Q: What does r2SCAN+rVV10 give for Br atom adsorbed on an otherwise clean α-Al2O3(0001) slab (0.73 adsorbates per nm²)?
A: The shortest Br-Al bond length between adsorbate and surface is 2.31 Å.